Relaxed structures from a DFT study of Au on Ga's site at the perfect screw dislocation in GaAs (F-43m)

They can include metastable forms and reference structures, such as a clean host or a free molecule. Learned potentials proposed many of the starting structures, and made any amorphous part.

The defect in the dipole's cell (As288AuGa287), relaxed in r2SCAN:
576
Lattice="21.2493 -19.6576 2.0034 20.655 19.6576 -2.0062 0 0 16.0337" pbc="T T T"
Ga 30.106 10.241 -0.983
As 27.775 9.474 -0.761
Ga 13.84 6.887 -0.672
As 13.843 9.341 -0.744
As 25.468 6.189 -0.567
Ga 16.155 10.18 -0.597
Ga 23.124 10.263 -0.572
As 16.151 12.636 -0.565
Ga 25.429 13.562 -0.601
As 18.512 6.125 -0.501
Ga 20.822 6.966 -0.487
As 20.811 9.422 -0.531
As 23.114 12.72 -0.513
Ga 18.46 13.477 -0.478
Ga 18.541 3.672 -0.354
As 18.436 15.931 -0.336
Ga 20.736 16.785 -0.305
Ga 16.427 0.381 -0.04
Ga 40.725 0.401 0.018
As 20.661 19.233 -0.041
As 27.751 -0.496 0.091
Ga 5.789 0.483 0.107
As 25.687 -3.694 0.409
Ga 14.122 -2.953 0.382
As 5.689 2.922 0.381
Ga 35.976 3.604 0.407
Ga 28.007 -2.876 0.513
As 33.673 2.718 0.538
Ga 8.004 3.694 0.62
As 11.853 -3.879 0.691
As 8.01 6.159 0.736
As 30.397 -6.947 0.849
Ga 11.811 -6.293 0.767
Ga 31.285 6.955 0.879
As 10.335 9.397 0.988
As 31.29 9.414 0.97
As 9.459 -6.963 1.111
Ga 10.33 6.936 1.067
Ga 32.7 -6.129 1.194
Ga 28.933 3.786 1.206
As 28.941 6.236 1.215
Ga 12.664 10.175 1.209
As 32.678 -3.635 1.269
As 12.729 2.783 1.333
Ga 26.613 10.287 1.284
As 15.019 6.088 1.377
Ga 24.301 6.999 1.445
As 17.325 9.379 1.424
As 24.296 9.456 1.416
As 26.614 12.747 1.356
Ga 14.977 13.453 1.423
Ga 7.041 -2.765 1.521
Ga 15.032 3.631 1.525
As 21.99 6.157 1.527
Ga 17.333 6.922 1.478
Ga 19.637 10.218 1.473
As 19.625 12.673 1.519
Ga 21.935 13.516 1.515
As 4.74 -3.636 1.576
Ga 35.013 -2.911 1.579
As 26.649 2.916 1.572
As 10.713 -0.567 1.659
As 19.711 2.851 1.688
Ga 22.013 3.702 1.67
As 21.9 15.968 1.67
As 34.847 -0.462 1.868
Ga 12.946 0.369 1.921
Ga 26.579 0.471 1.918
As 17.5 -0.453 2.03
As 24.325 -0.4 2.031
Ga 2.283 0.439 1.996
Ga 19.792 0.404 1.98
Ga 37.189 0.376 1.989
As 6.96 -0.331 2.09
As 20.008 -16.806 2.281
Ga 22.31 -15.954 2.301
As 22.196 -3.694 2.303
Ga 17.57 -2.904 2.28
Ga 24.5 -2.846 2.341
As 22.283 -13.501 2.44
As 19.919 -6.989 2.446
As 15.269 -3.75 2.405
As 37.167 2.818 2.365
Ga 4.535 3.728 2.404
Ga 17.626 -12.744 2.482
Ga 24.595 -12.666 2.517
As 17.619 -10.285 2.537
Ga 19.932 -9.446 2.492
Ga 15.279 -6.203 2.537
Ga 22.229 -6.148 2.454
As 15.31 -13.583 2.569
As 24.59 -10.21 2.551
As 26.903 -6.918 2.62
Ga 10.611 -2.913 2.61
Ga 26.904 -9.372 2.688
As 29.245 -3.658 2.659
As 9.178 3.012 2.722
Ga 32.527 3.612 2.671
Ga 12.966 -9.472 2.75
As 12.967 -7.023 2.768
Ga 29.239 -6.127 2.811
As 32.469 6.083 2.806
Ga 30.11 10.249 3.026
Ga 9.077 0.607 3.066
As 11.524 6.105 3.139
As 33.915 -7.029 3.189
Ga 8.288 -6.097 3.181
As 30.141 3.014 3.193
Ga 11.526 3.638 3.232
Ga 13.843 6.914 3.337
Ga 27.773 7.02 3.252
As 13.833 9.374 3.263
As 27.779 9.474 3.261
As 8.314 -3.627 3.356
Ga 31.541 -2.959 3.358
As 25.463 6.19 3.448
Ga 16.152 10.189 3.409
Ga 23.12 10.254 3.436
As 16.144 12.646 3.439
Ga 25.424 13.552 3.4
As 18.504 6.112 3.506
Ga 20.815 6.958 3.521
As 20.807 9.413 3.476
As 23.112 12.71 3.492
Ga 18.456 13.484 3.529
As 36.216 -3.749 3.554
Ga 3.545 -2.832 3.639
As 16.219 2.809 3.59
Ga 25.478 3.735 3.571
Ga 38.519 -2.902 3.685
As 23.177 2.888 3.698
Ga 18.529 3.657 3.656
As 18.428 15.94 3.672
Ga 20.729 16.792 3.706
Ga 29.822 0.731 3.776
As 38.447 -0.45 3.926
As 3.389 -0.393 3.981
As 20.937 -0.428 4.017
As 27.741 -0.404 4.001
Ga 16.263 0.371 3.974
Ga 23.205 0.44 3.996
Ga 33.905 0.396 4.042
Ga 40.744 0.403 3.987
As 20.641 19.241 3.976
As 13.936 -0.483 4.072
Ga 5.656 0.439 4.069
As 23.481 -16.771 4.28
Ga 18.826 -15.999 4.315
As 18.731 -3.73 4.3
Ga 21.03 -2.877 4.276
Ga 18.756 -6.184 4.443
As 25.677 -3.656 4.422
Ga 14.077 -2.927 4.39
As 5.712 2.906 4.391
Ga 35.995 3.636 4.435
As 18.8 -13.543 4.465
As 25.761 -13.477 4.528
Ga 21.112 -12.7 4.453
As 21.102 -10.244 4.498
Ga 23.416 -9.407 4.538
As 16.447 -7.025 4.527
As 23.403 -6.95 4.485
Ga 27.998 -2.854 4.539
As 31.696 -0.615 4.458
Ga 14.142 -12.771 4.62
Ga 16.453 -9.48 4.557
Ga 25.718 -6.117 4.581
As 33.683 2.798 4.617
Ga 28.075 -12.661 4.703
As 14.14 -10.317 4.701
As 28.076 -10.21 4.714
As 11.743 -3.661 4.677
Ga 7.999 3.83 4.681
Ga 11.757 -6.145 4.768
As 7.989 6.25 4.761
Ga 30.404 -9.44 4.947
As 30.413 -6.987 4.872
Ga 31.288 6.928 4.883
As 10.341 9.402 5.003
As 31.285 9.392 4.969
As 9.449 -6.945 5.128
Ga 10.336 6.946 5.076
Ga 32.766 -6.312 5.196
As 28.957 6.17 5.216
As 32.808 -3.891 5.278
Ga 28.932 3.715 5.347
Ga 12.67 10.17 5.251
Ga 26.599 10.294 5.289
As 12.722 2.733 5.372
As 15.013 6.07 5.38
As 17.322 9.375 5.427
As 24.289 9.451 5.426
As 26.596 12.746 5.368
Ga 14.986 13.442 5.445
Ga 7.06 -2.809 5.495
Ga 15.03 3.606 5.541
As 21.982 6.158 5.537
Ga 17.327 6.915 5.485
Ga 24.292 6.995 5.46
Ga 19.636 10.217 5.478
As 19.628 12.675 5.522
Ga 21.94 13.521 5.519
As 4.745 -3.653 5.576
Ga 35.082 -2.955 5.58
As 26.624 2.914 5.601
Ga 9.042 0.553 5.671
As 19.708 2.85 5.696
Ga 22.01 3.705 5.682
As 21.912 15.977 5.671
As 35.14 -0.502 5.913
As 17.49 -0.463 5.982
As 6.833 -0.39 6.02
As 24.369 -0.395 6.034
Ga 2.28 0.441 6.037
Ga 19.769 0.401 5.967
Ga 37.387 0.379 6.001
Ga 26.642 0.48 5.988
Ga 12.851 0.328 6.135
As 20.007 -16.808 6.283
Ga 22.31 -15.96 6.302
As 22.196 -3.69 6.32
Ga 17.557 -2.911 6.276
As 22.286 -13.506 6.446
As 15.258 -3.763 6.386
Ga 24.498 -2.84 6.373
As 37.199 2.812 6.371
Ga 4.533 3.728 6.384
Ga 17.629 -12.734 6.493
Ga 24.597 -12.667 6.526
Ga 19.933 -9.44 6.503
As 19.921 -6.985 6.459
Ga 15.273 -6.217 6.532
Ga 22.232 -6.145 6.467
As 15.314 -13.566 6.595
As 17.62 -10.278 6.551
As 24.586 -10.214 6.558
As 26.896 -6.941 6.624
As 29.229 -3.684 6.649
Ga 12.957 -9.486 6.722
Ga 26.906 -9.397 6.69
As 12.955 -7.031 6.714
As 9.172 2.865 6.654
Ga 29.221 -6.144 6.806
Ga 10.609 -3.014 6.823
Ga 32.43 3.642 6.764
As 32.459 6.105 6.834
As 31.673 -0.637 7.003
Ga 30.104 10.232 7.03
As 10.696 -0.59 7.083
As 11.51 6.095 7.144
Ga 8.265 -6.105 7.201
Ga 31.579 -3.068 7.189
Ga 11.481 3.635 7.209
Ga 27.768 7.016 7.241
As 27.773 9.465 7.248
As 33.921 -7.037 7.262
As 30.124 2.849 7.301
Ga 13.841 6.882 7.343
As 13.846 9.334 7.272
As 8.27 -3.649 7.396
Ga 16.157 10.175 7.419
Ga 23.12 10.264 7.444
Ga 25.423 13.571 7.411
As 18.509 6.125 7.516
As 25.46 6.183 7.455
Ga 20.818 6.967 7.533
As 20.807 9.423 7.486
As 16.155 12.63 7.452
As 23.111 12.722 7.503
Ga 18.463 13.475 7.538
As 36.225 -3.762 7.591
Ga 3.559 -2.82 7.639
As 16.242 2.816 7.608
Ga 25.476 3.73 7.623
Ga 38.523 -2.909 7.706
As 23.171 2.887 7.71
Ga 18.54 3.672 7.667
As 18.443 15.929 7.682
Ga 20.741 16.785 7.712
Ga 33.84 0.331 7.859
As 38.469 -0.461 7.994
As 3.486 -0.378 7.993
As 20.915 -0.422 8.018
As 27.778 -0.398 8.02
Ga 16.424 0.381 7.981
Ga 23.203 0.438 7.995
Ga 40.746 0.404 8.024
As 20.667 19.234 7.974
As 14.184 -0.505 8.061
Ga 5.79 0.484 8.123
As 23.476 -16.767 8.29
Ga 18.842 -15.988 8.324
As 18.717 -3.722 8.307
Ga 21.018 -2.871 8.285
As 25.692 -3.665 8.43
Ga 14.12 -2.955 8.4
Ga 29.991 0.551 8.366
As 5.689 2.922 8.398
Ga 35.986 3.612 8.429
As 18.808 -13.536 8.471
As 25.765 -13.475 8.539
Ga 21.118 -12.697 8.458
As 21.106 -10.243 8.505
Ga 23.419 -9.406 8.548
As 16.436 -7.016 8.537
As 23.407 -6.951 8.494
Ga 18.747 -6.178 8.452
Ga 28.005 -2.823 8.536
Ga 14.131 -12.748 8.64
Ga 16.444 -9.473 8.569
Ga 25.722 -6.119 8.589
As 33.678 2.736 8.596
Ga 8.005 3.692 8.637
Ga 28.072 -12.638 8.747
As 14.122 -10.285 8.711
As 28.076 -10.19 8.739
As 11.851 -3.883 8.707
Ga 11.809 -6.298 8.783
As 8.01 6.157 8.753
As 30.408 -6.964 8.875
Ga 31.284 6.961 8.905
Ga 30.411 -9.426 8.959
As 10.337 9.39 9.009
As 31.289 9.418 8.985
As 9.457 -6.97 9.126
Ga 10.331 6.931 9.086
Ga 32.726 -6.187 9.217
As 28.941 6.249 9.215
Ga 12.67 10.157 9.231
As 32.728 -3.714 9.304
Ga 28.956 3.82 9.292
Ga 26.606 10.302 9.286
As 12.728 2.783 9.352
As 15.018 6.09 9.397
As 17.323 9.379 9.444
As 24.293 9.459 9.431
As 26.611 12.758 9.364
Ga 14.983 13.442 9.442
Ga 7.039 -2.764 9.537
Ga 15.031 3.633 9.544
As 21.987 6.159 9.545
Ga 17.332 6.923 9.497
Ga 24.298 7.001 9.468
Ga 19.635 10.219 9.492
As 19.623 12.674 9.54
Ga 21.932 13.518 9.533
As 4.736 -3.63 9.592
Ga 35.051 -2.936 9.589
As 26.667 2.903 9.608
As 10.711 -0.567 9.675
As 19.711 2.852 9.709
Ga 22.014 3.704 9.698
As 21.897 15.97 9.691
As 34.944 -0.486 9.893
Ga 12.945 0.369 9.939
As 24.348 -0.395 10.036
Ga 2.287 0.441 10.012
Ga 19.787 0.405 10.011
Ga 26.622 0.435 9.983
Ga 37.257 0.376 9.999
As 17.497 -0.453 10.053
As 6.957 -0.33 10.107
As 20.016 -16.805 10.294
Ga 22.316 -15.95 10.315
As 22.196 -3.691 10.32
Ga 17.568 -2.904 10.3
As 15.267 -3.751 10.422
Ga 24.497 -2.837 10.37
As 37.187 2.817 10.378
Ga 4.535 3.73 10.42
As 22.287 -13.497 10.455
Ga 17.628 -12.742 10.499
Ga 24.597 -12.662 10.533
Ga 19.932 -9.443 10.508
As 19.92 -6.987 10.462
Ga 22.23 -6.144 10.472
As 15.311 -13.582 10.594
As 17.619 -10.284 10.554
As 24.593 -10.205 10.567
As 26.91 -6.91 10.636
Ga 15.277 -6.204 10.554
Ga 10.611 -2.912 10.625
Ga 26.906 -9.365 10.703
As 29.272 -3.634 10.654
As 9.177 3.012 10.74
Ga 32.479 3.651 10.735
Ga 12.965 -9.474 10.767
As 12.967 -7.024 10.784
Ga 29.241 -6.103 10.815
As 32.481 6.115 10.833
Ga 30.059 0.602 10.955
Ga 30.111 10.264 11.04
Ga 9.075 0.607 11.083
As 33.926 -7.054 11.22
Ga 8.287 -6.094 11.193
As 30.139 3.02 11.25
As 11.524 6.105 11.159
Ga 27.762 7.064 11.247
Ga 31.597 -2.945 11.34
Ga 11.525 3.638 11.251
As 13.832 9.374 11.291
As 27.774 9.505 11.258
As 8.313 -3.625 11.371
Ga 13.842 6.914 11.359
Ga 16.151 10.19 11.431
Ga 25.425 13.553 11.416
As 18.504 6.115 11.525
As 25.469 6.191 11.46
Ga 20.815 6.96 11.54
As 20.807 9.416 11.493
Ga 23.12 10.257 11.453
As 16.141 12.646 11.466
As 23.111 12.712 11.509
As 36.228 -3.762 11.578
As 16.219 2.811 11.608
Ga 25.501 3.731 11.603
Ga 18.452 13.485 11.551
Ga 38.526 -2.906 11.703
Ga 3.542 -2.83 11.658
As 23.192 2.891 11.717
Ga 18.529 3.659 11.675
As 18.422 15.94 11.699
Ga 20.724 16.792 11.729
As 38.467 -0.455 11.953
As 3.385 -0.392 12.001
As 20.964 -0.42 12.033
As 27.941 -0.326 11.961
Ga 16.262 0.374 11.994
Ga 23.244 0.442 12.021
Ga 33.957 0.375 12.021
Ga 40.755 0.403 12.007
As 20.635 19.241 12.005
As 13.936 -0.48 12.09
Ga 5.653 0.441 12.088
As 31.758 -0.615 12.228
As 23.483 -16.77 12.296
Ga 18.839 -15.994 12.329
As 18.739 -3.724 12.317
Ga 21.039 -2.87 12.295
As 25.702 -3.636 12.428
Ga 14.079 -2.923 12.407
As 5.71 2.908 12.408
Ga 36.011 3.644 12.444
As 18.808 -13.538 12.479
As 25.762 -13.475 12.544
Ga 21.118 -12.694 12.468
As 21.107 -10.238 12.513
As 16.453 -7.017 12.543
As 23.412 -6.94 12.499
Ga 18.761 -6.177 12.46
Ga 28.011 -2.767 12.504
Ga 14.15 -12.754 12.645
Ga 16.459 -9.471 12.575
Ga 23.421 -9.398 12.554
Ga 25.727 -6.096 12.595
As 33.717 2.795 12.61
Ga 28.075 -12.658 12.718
As 14.147 -10.303 12.719
As 28.075 -10.208 12.728
As 11.744 -3.656 12.692
Ga 7.998 3.832 12.697
Ga 11.759 -6.138 12.783
As 7.988 6.253 12.777
As 30.41 -6.978 12.879
Ga 31.29 6.969 12.899
Ga 30.401 -9.43 12.959
As 10.338 9.41 13.018
As 31.293 9.426 12.985
As 9.45 -6.933 13.142
Ga 10.334 6.953 13.092
Ga 32.763 -6.309 13.212
As 28.944 6.263 13.198
As 32.805 -3.901 13.284
Ga 28.946 3.832 13.303
Ga 12.663 10.184 13.275
Ga 26.602 10.295 13.307
As 12.722 2.734 13.389
As 15.014 6.072 13.401
As 17.323 9.376 13.447
As 24.291 9.454 13.441
As 26.599 12.746 13.384
Ga 7.06 -2.808 13.511
Ga 17.328 6.917 13.504
Ga 24.299 6.998 13.471
Ga 19.637 10.218 13.497
As 19.628 12.675 13.542
Ga 14.974 13.452 13.467
Ga 21.94 13.521 13.538
As 4.745 -3.652 13.593
Ga 35.067 -2.958 13.588
As 26.675 2.918 13.612
Ga 15.029 3.608 13.559
As 21.988 6.159 13.552
Ga 9.041 0.555 13.689
As 19.712 2.853 13.71
Ga 22.015 3.705 13.693
As 21.911 15.976 13.69
As 35.143 -0.511 13.926
As 17.501 -0.457 13.997
As 6.832 -0.388 14.038
As 24.461 -0.37 14.032
Ga 19.784 0.404 13.979
Ga 37.379 0.374 14.019
Ga 26.796 0.465 13.988
Ga 2.275 0.44 14.061
Ga 12.85 0.329 14.153
As 20.011 -16.807 14.3
Ga 22.312 -15.959 14.319
As 22.217 -3.678 14.333
Ga 17.564 -2.904 14.292
As 15.264 -3.754 14.402
Ga 24.524 -2.818 14.38
As 37.2 2.811 14.385
Ga 4.531 3.729 14.402
As 22.287 -13.504 14.463
Ga 17.639 -12.725 14.508
Ga 24.598 -12.664 14.542
Ga 19.94 -9.433 14.518
As 19.93 -6.977 14.474
Ga 15.28 -6.206 14.548
Ga 22.241 -6.135 14.481
As 15.33 -13.555 14.611
As 17.629 -10.269 14.567
As 24.588 -10.211 14.574
As 26.898 -6.934 14.636
As 29.231 -3.658 14.629
Ga 12.966 -9.465 14.738
Ga 26.906 -9.389 14.703
As 12.962 -7.013 14.729
As 9.171 2.868 14.671
Ga 32.529 3.733 14.725
Ga 29.218 -6.111 14.805
Ga 10.61 -3.012 14.84
As 31.562 -0.541 14.756
As 32.506 6.178 14.836
Ga 31.57 -2.947 15.135
As 10.696 -0.588 15.101
Ga 8.267 -6.103 15.218
As 30.206 3.182 15.221
Ga 11.48 3.638 15.225
As 11.508 6.099 15.16
As 33.908 -7.021 15.288
Ga 27.778 7.027 15.263
As 8.271 -3.647 15.413
As 36.201 -3.752 15.616
Au 29.648 0.861 15.577
As 16.243 2.816 15.623
Ga 25.481 3.734 15.594
Ga 38.502 -2.906 15.729
Ga 3.56 -2.823 15.659
As 23.179 2.888 15.718
Ga 33.71 0.281 15.802
As 38.441 -0.459 16.027
As 3.486 -0.38 16.013
As 20.94 -0.416 16.025
Ga 23.239 0.435 15.981
As 14.187 -0.503 16.076
As 23.474 -16.767 16.31
Ga 18.84 -15.989 16.341
As 18.728 -3.713 16.322
Ga 21.03 -2.865 16.295
As 18.809 -13.538 16.488
Ga 21.117 -12.7 16.475
As 21.103 -10.247 16.522
As 23.397 -6.964 16.51
Ga 18.758 -6.167 16.467
As 25.764 -13.473 16.556
Ga 14.164 -12.697 16.649
Ga 16.462 -9.45 16.584
Ga 23.414 -9.414 16.564
As 16.447 -6.998 16.553
Ga 25.708 -6.136 16.602
As 14.143 -10.246 16.726
Ga 28.072 -12.634 16.763
As 28.076 -10.185 16.754
Ga 30.408 -9.412 16.972
